First-principles data

According to r²SCAN, Y₄RhAu₃ [P4/mmm] has a Bader volume averaged over Y sites of 15.3 Å^3, a Bader volume averaged over Rh sites of 27.3 Å^3 and a Bader volume averaged over Au sites of 29.8 Å^3.
At the r2SCAN with spin–orbit coupling level, Na₂Ag₂TiS₄ [I4̄2m] shows a hole-band spin splitting of 0.00 meV, a spin-splitting parameter α of the valence band of 0.05 eV Å and a conduction-electron spin splitting of 0.00 meV.
According to r²SCAN, MgAgAl [Pnma] has a principal component of the electric field gradient at the magnesium site of 0.80 ×10²¹ V/m², an asymmetry parameter η of the Mg EFG tensor of 0.18, a magnitude of the Mg quadrupole coupling constant of 3.87 MHz, a highest-frequency Mg NQR line of 1.15 MHz, a principal component of the electric field gradient at the silver site of 7.92 ×10²¹ V/m² and an asymmetry parameter η of the Ag EFG tensor of 0.52.
According to r²SCAN, Na2ZrSi4O11·2H2O [P21/c] has an E_hull of 0.0 meV atom⁻¹, an atomisation energy per atom of 5.57 eV/atom and a density of 2.72 g/cc.
At the r²SCAN level, HfZr₂Rh₅ [Pbam] shows a ħω_p of 2.95 eV, a root-mean-square Fermi velocity of 3.76 ×10⁵ m/s, a bulk resistivity × electron mean free path of 23.8 ×10⁻¹⁶ Ω m², a smallest intraband plasma frequency of 2.52 eV, a maximum Drude plasma frequency of 3.22 eV and a figure of merit ρλ along the optimal transport axis of 21.2 ×10⁻¹⁶ Ω m².
At the r2SCAN+rVV10 level, C12H16N2NiO8 [P-1] shows a principal component of the electric field gradient at the nitrogen site of -7.10 ×10²¹ V/m², an asymmetry parameter η of the N EFG tensor of 0.24, a magnitude of the N quadrupole coupling constant of 3.51 MHz, a highest-frequency N NQR line of 2.85 MHz, a principal component of the electric field gradient at the nickel site of -4.80 ×10²¹ V/m² and an asymmetry parameter η of the Ni EFG tensor of 0.32.
At the r²SCAN level, the 121Sb Mössbauer spectrum of K3SbO4 [P2/c] shows an antimony isomer shift referenced to InSb of 7.08 mm/s, an antimony nuclear quadrupole coupling e²Qq of -4.61 mm/s, a principal component of the electric field gradient at the antimony site of 10.5 ×10²¹ V/m² and an asymmetry parameter η of the Sb EFG tensor of 0.32.
According to r²SCAN, PtCuGa [C2/m] has a real part of the dielectric constant at a wavelength of 633 nm of -9.7 and an ε2 at 633 nm of 12.
At the r²SCAN level, Cs₂Th(NO₃)₆ [P2₁/c] shows a mean net atomic charge of Cs from Bader analysis of 0.95 e, a mean net atomic charge of Th from Bader analysis of 2.86 e, a mean net atomic charge of N from Bader analysis of 0.90 e and a mean net atomic charge of O from Bader analysis of -0.56 e.
At the r²SCAN level, Sc3IrPd2Al3 [P-62m] shows a magnitude of the Pd quadrupole coupling constant of 67.0 MHz, a highest-frequency Pd NQR line of 20.1 MHz, a principal component of the electric field gradient at the aluminum site of 2.04 ×10²¹ V/m², an asymmetry parameter η of the Al EFG tensor of 0.87, a magnitude of the Al quadrupole coupling constant of 7.25 MHz and a highest-frequency Al NQR line of 1.96 MHz.
At the r²SCAN level, Ag₅Zn₅Ga₂ [C2/m] shows a Bader volume averaged over Ag sites of 17.6 Å^3, a Bader volume averaged over Zn sites of 13.8 Å^3 and a Bader volume averaged over Ga sites of 15.9 Å^3.
At the r2SCAN+U level, SrCaFeNbO6 [F-43m] shows a mean net atomic charge of Sr from Bader analysis of 1.64 e, a mean net atomic charge of Ca from Bader analysis of 1.66 e, a mean net atomic charge of Fe from Bader analysis of 1.96 e, a mean net atomic charge of Nb from Bader analysis of 2.85 e and a mean net atomic charge of O from Bader analysis of -1.35 e.
According to r2SCAN+rVV10, EuGdSe₂ [R3̄m] has a volume of 25.8 Å^3/atom.
According to r2SCAN+U, Ba₃NiSn₂O₉ [P3̄m1] has a number of 5p electrons per tin atom in filled states of 0.9, a Sn 5p-band center vs. EF (occupied states) of -4.00 eV, a number of 2p electrons per oxygen atom in filled states of 5.1 and an O 2p-band center vs. EF (occupied states) of -1.82 eV.
At the r²SCAN level, Ba₂InNbO₆ (barium indium niobate) [P4/mmm] shows an electron density-of-states effective mass of 1.4 m_0, an effective density of states for electrons at T = 300 K of 4.2e+19 per cm³, an energy difference between the first and second conduction bands of 1.78 eV, an effective mass (holes) of 0.66 m_0, a density-of-states mass md* for holes of 1.7 m_0 and an effective density of states in the valence band at 300 K of 5.6e+19 per cm³.
According to r²SCAN, Ag₂MgP₂S₆ [C2/c] has a ratio of bulk to shear moduli (K/G) of 2.05, a longitudinal elastic wave velocity (vl) of 3.84 km/s, a transverse acoustic velocity of 2.09 km/s, a mean sound velocity vm of 2.33 km/s, a Debye temperature of 250 K and a κL,min of 0.58 W m⁻¹ K⁻¹.
At the r²SCAN level, VFe₂Pd₉ [P4/mmm] shows a Bader volume averaged over V sites of 10.0 Å^3, a Bader volume averaged over Fe sites of 10.9 Å^3 and a Bader volume averaged over Pd sites of 15.7 Å^3.
At the r2SCAN+U level, Rb₂UCl₅ [Pnma] shows a conduction-band effective mass of 35.00 m_0.
According to r²SCAN, Au₂InSb [P6̄m2] has a real part of the dielectric constant at a wavelength of 633 nm of -17 and an ε2 at 633 nm of 34.
According to HSE, Ti₂OsPdSb₂ [I4̄2d] has a theoretical band gap Eg of 1.15 eV.
At the r²SCAN level, IrCu₄Zn [Cmmm] shows a second-order elastic constant C44 of 87.7 GPa, a second-order elastic constant C55 of 97.5 GPa and a second-order elastic constant C66 of 102 GPa.
According to r²SCAN, ZrMn₂Si₂ [I4/mmm] has a ħω_p of 4.18 eV, a root-mean-square Fermi velocity of 4.76 ×10⁵ m/s, a bulk resistivity × electron mean free path of 14.7 ×10⁻¹⁶ Ω m², a smallest intraband plasma frequency of 3.77 eV, a maximum Drude plasma frequency of 4.88 eV and a figure of merit ρλ along the optimal transport axis of 12.1 ×10⁻¹⁶ Ω m².
According to r²SCAN, Ca₂Ag₂Sn₃ [Cmcm] has a principal component of the electric field gradient at the silver site of -2.45 ×10²¹ V/m² and an asymmetry parameter η of the Ag EFG tensor of 0.24.
According to r²SCAN, La₂Ni₄ZnSn₃ [P4̄m2] has a CIELAB lightness L* of 73, a CIE 1976 a* coordinate of 5, a CIELAB yellow-blue coordinate b* of 4 and a CIELAB chroma C* of 6.
At the r²SCAN level, FeNiRh₂ [P4/mmm] shows a magnetic moment of 1.35 μ_B/atom.
According to r2SCAN+rVV10 shifted to the HSE06 gap, C7H6BrNO [P212121] has a real part of the refractive index for E ∥ a at 589 nm of 1.80, a n (E ∥ b, λ = 589 nm) of 2.10 and a refractive index along the c axis at 589 nm of 1.96.
According to r2SCAN+rVV10, CsHg₂InCl₄ [P1] has an electron density-of-states effective mass of 2.2 m_0, an effective density of states for electrons at T = 300 K of 7.9e+19 per cm³, an energy difference between the first and second conduction bands of 0.87 eV, an effective mass (holes) of 1.2 m_0, a density-of-states mass md* for holes of 1.8 m_0 and an effective density of states in the valence band at 300 K of 5.9e+19 per cm³.
According to r²SCAN, PtSnSb [P2/m] has a number of 5s electrons per antimony atom in filled states of 1.7, a Sb 5s-band center vs. EF (occupied states) of -9.50 eV, a number of 5p electrons per antimony atom in filled states of 3.2 and a Sb 5p-band center vs. EF (occupied states) of -3.39 eV.
According to r2SCAN+rVV10, double perovskite Cs₂BiCuBr₆ has a principal component of the electric field gradient at the cesium site of 0.00 ×10²¹ V/m², a principal component of the electric field gradient at the bismuth site of 0.00 ×10²¹ V/m², a principal component of the electric field gradient at the copper site of 0.00 ×10²¹ V/m², a principal component of the electric field gradient at the bromine site of 29.3 ×10²¹ V/m², an asymmetry parameter η of the Br EFG tensor of 0.00 and a magnitude of the Br quadrupole coupling constant of 218 MHz.
According to r2SCAN+rVV10 shifted to the HSE06 gap, Zn(NO3)2·2H2O [P21/c] has a photon energy at which the direct absorption coefficient reaches 1 μm⁻¹ of 5.71 eV, a theoretical excess of the optical onset over the energy gap of 0.29 eV, a photon energy at which the direct absorption coefficient reaches 10 μm⁻¹ of 6.53 eV, a direct-transition absorption coefficient α(589 nm) of 0.00 per μm and a η_max of an ideal 0.5 μm thick solar cell (direct transitions only) of 0.0 %.
According to r2SCAN+rVV10, K₂AgPu₂S₆ [C2/m] has a conduction-band effective mass of 2.40 m_0.
According to HSE, Pd₃In₂Bi₂ [R3̄m] has a theoretical energy gap including spin-orbit interaction of 0.00 eV.